Calculated properties

Compound & Symmetry & System & experimental value & Functional & Result \\
\hline
niobium(IV) selenide & - & 2D sheet, in-plane strain: -1.2%, biaxial & - & DFT (PBEsol) & lowest optical phonon at the zone centre (negative if imaginary) 131.1 cm⁻¹ \\
ZnHgCdS₃ & P3m1 & +6.75% shear, axes [11̄00] and [112̄0] & - & DFT (PBEsol) & calculated band gap 0.39 eV \\
Ta4Ti3C7 & Cm & - & - & DFT (PBEsol) & energy of formation -0.82 eV per atom \\
PtSe2 & - & sheet, +1.2% biaxial strain in its plane & - & r2SCAN meta-GGA & ionization potential 6.02 eV \\
Ga2S2Te & I41md & +1.2% biaxial strain in the (001) plane & - & DFT-LDA & mean electron mass 0.39 electron masses \\
β-scandium & - & - & a = 3.752 Å (β, bcc, 1623 K); Sc (hcp, P63/mmc): density = 3 g/cm³ & DFT (PBE) & density 3.002 g/cm³; mean distance to the nearest neighbour 3.185 Å; lattice constant a 3.678 Å; mean distance from the Sc site to its 8 nearest neighbours 3.185 Å \\
ordered InSb₀.₂₅As₀.₇₅ & P3m1 & - & - & PBE0 & calculated smallest direct gap 0.590 eV \\
Zn₂MgO₃ & Cc & uniaxial strain ε = -3% along [001] & - & rigid-ion Morse (force field) & energy relative to the unstrained cell 2.942 meV/atom; uniaxial stress, positive in tension -2.476 GPa \\